Simulation summary

When the point defect H(i) in alpha-quartz SiO2 (space group P3221, trigonal) (charge 0, spin 1/2, about C2 symmetry, nucleus: O with 2 Si at 1.61 Å, 2.72 Å from the atom with the most spin, mean of 2 alike) is calculated with PBEsol on HSE06 geometries (remark: this charge is never the stable one), the isotropic ¹⁷O hyperfine constant A_iso is -1.64 MHz, the axial component of the ¹⁷O hyperfine tensor, (A∥ − A_iso)/2 is -1.91 MHz, the ¹⁷O quadrupole coupling constant is -5.22 MHz and the local spin population from Voronoi analysis is 0.010 electrons.